First-principles data

* Al diffusion along the coincidence interface of Ru(0001) with Si-terminated 3C-SiC(111), periodic interface cell with 4:3 surface cells, 30° between the lattices, SiC strain 1.4% × 1.4%: r2SCAN (remark: this method missed its lab check; an idealized interface; metastable, as the host can rebuild around the defect) migration activation energy Em of interstitial(cy) Al parallel to [2-1-10] 0.93 eV, migration activation energy Em of interstitial(cy) Al parallel to [01-10] 0.93 eV